Relaxed structures from a DFT study of Se on As's site at the As core of the 30° Shockley partial in GaAs (F-43m)

They can include metastable forms and reference structures, such as a clean host or a free molecule. Learned potentials proposed many of the starting structures, and made any amorphous part.

The defect in the dipole's cell (As287Ga288Se, net moment 1 μB), relaxed in r2SCAN:
576
Lattice="21.4436 -19.6645 0.9696 20.3312 19.6645 -0.8532 0 0 16.0337" pbc="T T T"
As 12.496 9.407 -0.362
Ga 28.727 10.229 -0.284
As 17.194 6.13 -0.186
As 24.154 6.125 -0.152
Ga 19.515 6.94 -0.152
Ga 26.46 6.94 -0.205
As 19.491 9.395 -0.164
As 26.43 9.394 -0.207
Ga 14.83 10.216 -0.234
Ga 21.807 10.21 -0.156
As 14.857 12.676 -0.206
Ga 17.255 3.677 -0.121
Ga 24.22 3.671 -0.099
As 21.811 12.665 -0.12
Ga 17.188 13.488 -0.131
Ga 24.121 13.487 -0.146
As 24.154 15.941 -0.07
Ga 15.171 0.402 0.047
Ga 22.029 0.4 0.042
As 17.252 15.943 -0.044
Ga 19.583 16.778 -0.016
As 12.892 -0.416 0.098
Ga 26.862 -2.859 0.235
Ga 13.048 -2.849 0.264
As 31.643 -3.586 0.394
Ga 10.719 -6.328 0.473
Ga 31.624 -6.068 0.494
Se 10.718 -3.836 0.486
As 8.38 -6.99 0.602
Ga 6.115 -2.862 0.735
Ga 34 -2.808 0.861
As 6.207 -0.404 0.899
Ga 3.949 0.429 0.969
As 41.219 -0.423 1.104
Ga 38.931 0.412 1.163
As 4.225 2.88 1.208
As 34.161 -0.366 1.281
Ga 6.587 3.674 1.274
As 6.641 6.136 1.37
Ga 34.489 3.746 1.506
As 34.528 6.189 1.536
Ga 8.985 6.926 1.551
Ga 11.329 10.254 1.615
As 11.416 2.798 1.682
As 32.19 2.995 1.675
As 13.687 6.125 1.718
Ga 29.909 6.995 1.672
As 29.891 9.437 1.696
Ga 13.731 3.666 1.794
Ga 27.68 3.678 1.849
As 27.623 6.135 1.791
Ga 16.014 6.943 1.803
As 16.001 9.4 1.783
As 22.961 9.388 1.844
Ga 18.326 10.213 1.838
Ga 25.27 10.2 1.808
As 25.259 12.651 1.841
As 9.519 -0.599 1.938
As 18.431 2.857 1.906
As 25.383 2.855 1.908
Ga 20.744 3.67 1.917
As 20.68 6.122 1.86
Ga 22.992 6.935 1.853
As 18.341 12.669 1.875
Ga 20.661 13.489 1.895
As 23.221 -0.42 2.044
As 30.043 -0.409 1.953
Ga 25.521 0.402 2.006
As 20.713 15.945 1.98
Ga 23.028 16.782 1.962
As 16.269 -0.412 2.099
Ga 11.707 0.377 2.094
Ga 18.571 0.408 2.058
As 18.73 -16.789 2.21
Ga 21.043 -15.958 2.178
As 21.043 -3.686 2.185
Ga 16.402 -2.861 2.204
Ga 23.357 -2.871 2.188
As 21.108 -13.503 2.252
Ga 16.5 -12.671 2.312
Ga 23.429 -12.685 2.262
As 16.505 -10.22 2.333
As 23.452 -10.228 2.288
Ga 18.814 -9.406 2.289
Ga 25.777 -9.416 2.332
As 18.792 -6.953 2.27
As 25.769 -6.959 2.304
Ga 14.163 -6.156 2.341
Ga 21.105 -6.138 2.254
As 14.096 -3.701 2.296
As 28.053 -3.68 2.282
Ga 30.373 -2.822 2.319
Ga 28.095 -6.136 2.376
Ga 32.169 0.654 2.376
As 30.451 -10.261 2.481
Ga 11.874 -9.437 2.459
As 11.864 -6.982 2.497
As 32.794 -6.934 2.534
Ga 7.228 -6.204 2.638
Ga 9.481 -2.9 2.581
As 7.223 -3.765 2.693
Ga 35.136 -6.15 2.757
As 35.191 -3.692 2.843
Ga 37.547 -2.89 2.939
Ga 7.509 0.401 2.89
As 2.838 -0.419 2.974
Ga 0.553 0.42 3.034
As 37.788 -0.436 3.149
Ga 35.506 0.365 3.246
As 7.782 2.835 3.285
As 35.616 2.855 3.46
Ga 10.157 3.585 3.605
As 10.162 6.072 3.592
Ga 33.378 6.992 3.557
As 12.495 9.405 3.647
Ga 31.084 3.846 3.689
As 31.05 6.262 3.68
Ga 12.49 6.93 3.696
Ga 28.734 10.215 3.725
As 14.927 2.851 3.84
As 28.842 2.861 3.841
As 17.19 6.125 3.823
Ga 26.464 6.944 3.801
As 19.489 9.392 3.844
As 26.43 9.395 3.8
Ga 14.827 10.22 3.775
As 14.848 12.683 3.805
As 21.917 2.852 3.93
Ga 17.251 3.671 3.891
Ga 24.22 3.669 3.907
As 24.159 6.123 3.854
Ga 19.512 6.938 3.857
Ga 21.806 10.209 3.852
As 21.814 12.665 3.888
Ga 17.18 13.489 3.882
Ga 24.125 13.486 3.865
As 24.166 15.944 3.942
Ga 22.061 0.402 4.036
Ga 28.914 0.379 3.978
As 17.235 15.945 3.976
Ga 19.563 16.777 3.998
As 19.765 -0.417 4.054
As 26.629 -0.423 4.054
Ga 15.071 0.407 4.088
As 22.185 -16.783 4.175
Ga 17.578 -15.965 4.232
Ga 24.515 -15.954 4.186
As 17.57 -3.689 4.205
As 24.532 -3.693 4.216
Ga 19.875 -2.867 4.176
As 12.755 -0.429 4.189
As 17.641 -13.506 4.298
As 24.586 -13.498 4.269
Ga 19.951 -12.685 4.264
Ga 26.92 -12.688 4.332
As 19.967 -10.228 4.29
Ga 15.35 -9.412 4.347
Ga 22.284 -9.412 4.288
As 15.328 -6.962 4.334
As 22.268 -6.957 4.267
Ga 17.633 -6.14 4.273
Ga 24.589 -6.146 4.292
Ga 12.944 -2.87 4.304
Ga 26.85 -2.867 4.25
As 13.048 -10.234 4.433
As 26.952 -10.226 4.35
As 29.299 -6.934 4.406
As 31.66 -3.584 4.398
Ga 29.286 -9.408 4.457
Ga 10.673 -6.169 4.509
Ga 31.63 -6.067 4.499
As 10.662 -3.706 4.536
As 8.383 -7.002 4.617
Ga 6.145 -2.897 4.752
Ga 34.04 -2.845 4.854
As 6.343 -0.436 4.886
Ga 32.254 0.649 4.859
Ga 4.043 0.421 4.968
As 41.154 -0.423 5.13
Ga 38.865 0.415 5.204
As 4.239 2.878 5.212
As 34.377 -0.431 5.276
Ga 6.59 3.685 5.274
As 6.643 6.144 5.373
Ga 34.51 3.752 5.483
As 34.535 6.193 5.54
As 32.227 2.975 5.638
Ga 8.986 6.93 5.556
Ga 11.328 10.256 5.623
As 11.381 2.785 5.706
As 13.676 6.112 5.73
Ga 29.903 7 5.712
As 29.891 9.437 5.718
Ga 13.72 3.647 5.808
Ga 27.671 3.68 5.827
As 27.617 6.136 5.799
Ga 16.008 6.934 5.811
As 15.997 9.394 5.789
Ga 18.324 10.207 5.845
Ga 25.268 10.195 5.817
As 30.242 -0.352 5.947
As 18.441 2.857 5.911
As 25.376 2.854 5.917
Ga 20.751 3.671 5.924
As 20.683 6.123 5.867
Ga 22.994 6.933 5.858
As 22.96 9.385 5.852
As 25.255 12.645 5.855
As 18.341 12.663 5.88
Ga 20.66 13.486 5.9
Ga 18.605 0.409 6.038
Ga 25.485 0.4 6.043
As 20.711 15.942 5.981
Ga 23.023 16.782 5.964
As 16.318 -0.421 6.056
As 23.196 -0.424 6.068
As 18.715 -16.786 6.223
Ga 21.031 -15.956 6.189
As 21.039 -3.688 6.195
Ga 16.418 -2.872 6.205
Ga 23.351 -2.874 6.198
Ga 11.618 0.38 6.246
As 21.102 -13.5 6.262
Ga 16.505 -12.668 6.316
Ga 23.423 -12.678 6.272
As 16.505 -10.218 6.343
As 23.451 -10.221 6.297
Ga 18.814 -9.405 6.299
Ga 25.779 -9.408 6.342
As 18.79 -6.953 6.281
As 25.777 -6.949 6.312
Ga 14.166 -6.164 6.343
Ga 21.102 -6.14 6.264
As 14.128 -3.713 6.278
As 28.075 -3.66 6.286
Ga 30.401 -2.785 6.318
Ga 11.88 -9.457 6.447
As 11.876 -7.02 6.447
Ga 28.105 -6.121 6.382
As 30.451 -10.258 6.488
As 32.79 -6.932 6.545
Ga 7.224 -6.215 6.645
Ga 9.518 -3.009 6.637
As 7.223 -3.777 6.729
Ga 35.13 -6.147 6.776
As 35.175 -3.688 6.879
As 2.842 -0.416 6.94
Ga 37.525 -2.877 6.96
Ga 0.561 0.423 7.007
Ga 7.335 0.433 6.977
As 9.51 -0.614 7.25
As 37.702 -0.417 7.202
Ga 35.408 0.445 7.334
As 7.754 2.853 7.298
As 35.597 2.904 7.482
Ga 10.147 3.602 7.626
As 10.154 6.083 7.602
Ga 33.375 6.983 7.568
Ga 31.085 3.724 7.676
As 31.071 6.177 7.679
Ga 12.488 6.933 7.704
As 12.494 9.407 7.654
Ga 28.723 10.22 7.733
As 14.95 2.853 7.845
As 28.813 2.883 7.839
As 17.197 6.133 7.83
Ga 26.458 6.934 7.812
As 26.427 9.385 7.809
Ga 14.829 10.215 7.782
As 14.855 12.676 7.811
Ga 28.999 0.438 7.912
As 21.916 2.851 7.942
Ga 17.264 3.682 7.894
Ga 24.22 3.669 7.917
As 24.152 6.121 7.864
Ga 19.517 6.941 7.864
As 19.489 9.394 7.853
Ga 21.805 10.207 7.86
As 21.805 12.661 7.898
Ga 17.186 13.487 7.886
Ga 24.114 13.479 7.872
As 24.137 15.932 7.949
As 26.699 -0.411 8.031
As 17.248 15.943 7.974
Ga 19.577 16.778 8.004
As 12.971 -0.457 8.128
As 19.74 -0.417 8.073
Ga 15.217 0.415 8.057
Ga 22.037 0.399 8.057
As 22.186 -16.782 8.178
Ga 17.577 -15.958 8.248
Ga 24.516 -15.952 8.189
As 17.571 -3.689 8.219
As 24.54 -3.685 8.222
Ga 19.874 -2.867 8.188
As 17.638 -13.5 8.31
As 24.585 -13.497 8.272
Ga 19.949 -12.682 8.275
Ga 26.92 -12.692 8.34
As 19.969 -10.225 8.299
Ga 22.286 -9.409 8.298
As 15.321 -6.965 8.345
As 22.272 -6.953 8.276
Ga 17.626 -6.142 8.285
Ga 24.593 -6.14 8.3
Ga 12.99 -2.915 8.292
Ga 26.86 -2.859 8.251
As 13.036 -10.234 8.446
As 26.951 -10.228 8.359
Ga 15.342 -9.417 8.358
As 29.295 -6.935 8.416
As 31.643 -3.585 8.41
Ga 29.284 -9.409 8.465
Ga 10.73 -6.308 8.487
Ga 31.624 -6.066 8.51
As 10.762 -3.899 8.495
As 8.394 -7.011 8.618
Ga 6.099 -2.896 8.751
Ga 34 -2.807 8.878
As 6.137 -0.426 8.908
Ga 3.897 0.444 8.996
As 41.204 -0.423 9.125
Ga 38.921 0.413 9.182
As 4.218 2.887 9.226
As 34.162 -0.365 9.298
Ga 6.582 3.685 9.295
As 6.637 6.144 9.39
Ga 34.488 3.747 9.526
As 34.526 6.19 9.558
Ga 8.982 6.933 9.57
Ga 11.329 10.255 9.632
As 11.43 2.813 9.691
As 32.189 2.995 9.693
As 13.691 6.132 9.734
Ga 29.908 6.991 9.689
As 29.893 9.43 9.712
As 9.586 -0.62 9.791
Ga 13.747 3.676 9.808
As 27.622 6.132 9.808
Ga 16.019 6.947 9.82
As 16.002 9.403 9.8
Ga 25.271 10.202 9.822
As 18.439 2.859 9.921
As 25.382 2.854 9.926
Ga 20.75 3.672 9.933
Ga 27.679 3.676 9.867
As 20.683 6.124 9.877
Ga 22.994 6.936 9.869
As 22.963 9.389 9.86
Ga 18.327 10.214 9.855
As 18.34 12.67 9.893
As 25.264 12.653 9.855
Ga 20.659 13.488 9.913
As 30.042 -0.409 9.971
Ga 25.521 0.401 10.025
As 20.71 15.943 9.999
Ga 23.025 16.778 9.982
As 16.303 -0.416 10.106
As 23.221 -0.42 10.064
Ga 11.775 0.399 10.058
Ga 18.593 0.41 10.072
As 18.725 -16.787 10.228
Ga 21.037 -15.956 10.196
As 21.045 -3.686 10.204
Ga 16.42 -2.867 10.221
Ga 23.357 -2.871 10.206
As 21.105 -13.501 10.27
Ga 16.499 -12.67 10.33
Ga 23.425 -12.682 10.281
As 23.449 -10.226 10.306
Ga 18.813 -9.406 10.307
As 18.792 -6.954 10.289
As 25.768 -6.957 10.322
Ga 21.104 -6.138 10.272
As 14.131 -3.712 10.303
As 28.051 -3.679 10.299
Ga 30.373 -2.822 10.336
As 16.503 -10.22 10.352
Ga 25.775 -9.413 10.351
Ga 14.164 -6.163 10.358
Ga 28.094 -6.135 10.393
Ga 9.557 -3.008 10.422
Ga 32.169 0.654 10.394
As 30.449 -10.256 10.498
Ga 11.88 -9.455 10.478
As 11.874 -7.017 10.5
As 32.794 -6.933 10.551
Ga 7.234 -6.198 10.634
As 7.254 -3.756 10.698
Ga 35.135 -6.149 10.774
Ga 7.495 0.409 10.794
As 35.19 -3.692 10.861
Ga 37.545 -2.89 10.958
As 2.814 -0.423 10.996
Ga 0.534 0.422 11.055
As 37.785 -0.436 11.17
Ga 35.504 0.365 11.266
As 7.801 2.826 11.286
As 35.615 2.855 11.48
Ga 10.175 3.595 11.62
As 10.165 6.078 11.604
Ga 33.378 6.992 11.583
Ga 31.083 3.846 11.708
As 31.05 6.262 11.698
Ga 12.494 6.934 11.712
As 12.496 9.408 11.664
Ga 28.735 10.219 11.735
As 17.195 6.129 11.84
Ga 26.465 6.946 11.817
As 26.432 9.397 11.816
Ga 14.828 10.222 11.792
As 14.848 12.684 11.823
As 14.937 2.858 11.854
As 21.918 2.854 11.949
As 28.841 2.861 11.859
Ga 17.259 3.676 11.905
Ga 24.22 3.67 11.924
As 24.16 6.124 11.871
Ga 19.515 6.941 11.873
As 19.493 9.396 11.861
Ga 21.81 10.212 11.868
As 21.819 12.668 11.904
Ga 17.18 13.49 11.9
Ga 24.131 13.49 11.876
Ga 28.913 0.379 11.996
As 17.236 15.945 11.994
As 24.185 15.947 11.954
Ga 19.564 16.777 12.017
As 12.796 -0.433 12.142
As 19.765 -0.416 12.078
As 26.628 -0.422 12.073
Ga 15.099 0.414 12.074
Ga 22.061 0.403 12.058
As 22.181 -16.781 12.193
Ga 24.512 -15.952 12.207
As 17.578 -3.689 12.229
As 24.532 -3.692 12.235
Ga 19.881 -2.866 12.198
Ga 17.576 -15.964 12.251
As 17.64 -13.505 12.317
As 24.584 -13.497 12.287
Ga 19.95 -12.684 12.283
As 19.967 -10.227 12.309
Ga 22.284 -9.411 12.307
As 22.267 -6.956 12.286
Ga 17.635 -6.141 12.294
Ga 24.588 -6.145 12.311
Ga 12.956 -2.877 12.283
Ga 26.85 -2.867 12.269
Ga 26.918 -12.688 12.354
As 26.952 -10.225 12.369
Ga 15.35 -9.413 12.368
As 15.33 -6.963 12.354
As 29.299 -6.934 12.424
As 31.659 -3.584 12.416
As 13.048 -10.234 12.461
Ga 29.286 -9.408 12.476
Ga 10.679 -6.17 12.481
Ga 31.629 -6.067 12.516
As 10.671 -3.707 12.484
As 8.387 -6.998 12.619
Ga 6.169 -2.891 12.749
As 6.379 -0.431 12.846
Ga 34.039 -2.846 12.872
Ga 32.254 0.649 12.878
Ga 4.066 0.417 12.956
As 41.153 -0.423 13.155
Ga 38.865 0.414 13.225
As 4.247 2.873 13.223
As 34.376 -0.432 13.295
Ga 6.602 3.667 13.29
As 6.649 6.132 13.386
Ga 34.51 3.751 13.503
As 34.535 6.193 13.563
Ga 8.989 6.926 13.574
Ga 11.329 10.255 13.64
As 11.401 2.808 13.707
As 32.227 2.975 13.656
As 13.684 6.122 13.746
Ga 29.903 7.005 13.729
As 29.889 9.445 13.733
Ga 13.731 3.66 13.823
Ga 27.671 3.683 13.845
As 27.618 6.14 13.816
Ga 16.014 6.941 13.828
As 16.002 9.399 13.806
Ga 25.271 10.2 13.831
As 18.438 2.858 13.93
As 25.376 2.856 13.935
Ga 20.75 3.671 13.942
As 20.683 6.124 13.884
Ga 22.995 6.936 13.875
As 22.963 9.389 13.868
Ga 18.328 10.211 13.862
As 18.346 12.666 13.897
As 25.261 12.651 13.869
Ga 20.666 13.489 13.917
As 30.242 -0.352 13.965
As 20.722 15.944 13.996
Ga 23.038 16.785 13.976
As 16.297 -0.415 14.077
As 23.194 -0.423 14.089
Ga 11.607 0.387 14.127
Ga 18.591 0.41 14.058
Ga 25.484 0.402 14.062
As 18.715 -16.787 14.24
Ga 21.032 -15.956 14.208
As 21.04 -3.686 14.218
Ga 16.415 -2.863 14.22
Ga 23.352 -2.872 14.219
As 21.103 -13.5 14.28
Ga 16.505 -12.668 14.336
Ga 23.424 -12.678 14.291
As 23.452 -10.222 14.315
Ga 18.815 -9.405 14.318
As 18.79 -6.952 14.301
As 25.777 -6.949 14.33
Ga 21.103 -6.139 14.284
As 14.115 -3.709 14.28
As 28.076 -3.66 14.304
Ga 30.401 -2.785 14.335
As 16.506 -10.217 14.363
Ga 25.779 -9.408 14.361
Ga 14.171 -6.161 14.362
Ga 28.106 -6.122 14.4
As 30.452 -10.261 14.505
Ga 11.874 -9.439 14.469
As 11.866 -6.986 14.455
Ga 9.493 -2.92 14.501
As 32.79 -6.933 14.562
Ga 7.229 -6.206 14.642
As 7.239 -3.768 14.746
Ga 35.13 -6.147 14.794
As 35.175 -3.689 14.896
As 2.875 -0.415 14.945
Ga 7.399 0.41 14.95
Ga 37.526 -2.878 14.977
As 9.585 -0.59 15.049
Ga 0.585 0.42 15.02
As 37.703 -0.418 15.223
As 7.768 2.838 15.311
Ga 35.409 0.443 15.353
As 35.6 2.901 15.499
Ga 10.154 3.589 15.64
As 10.159 6.074 15.618
Ga 33.372 6.99 15.585
Ga 31.085 3.727 15.693
As 31.07 6.18 15.695
Ga 12.489 6.932 15.721
Ga 29 0.439 15.929
As 14.94 2.848 15.864
As 28.813 2.884 15.856
As 26.7 -0.411 16.048
As 21.915 2.852 15.96
As 19.727 -0.415 16.093
As 22.194 -16.784 16.193
Ga 24.525 -15.958 16.205
As 17.56 -3.684 16.238
As 24.542 -3.685 16.24
Ga 19.867 -2.865 16.207
Ga 17.579 -15.96 16.265
As 17.64 -13.501 16.327
As 24.59 -13.502 16.288
Ga 19.951 -12.683 16.293
As 19.971 -10.226 16.317
Ga 22.288 -9.409 16.316
As 22.274 -6.954 16.293
Ga 17.626 -6.137 16.302
Ga 24.595 -6.14 16.317
Ga 26.926 -12.699 16.354
As 26.954 -10.233 16.374
Ga 15.342 -9.414 16.376
As 15.319 -6.961 16.364
As 29.296 -6.937 16.433
As 13.032 -10.221 16.465
Ga 29.286 -9.412 16.482
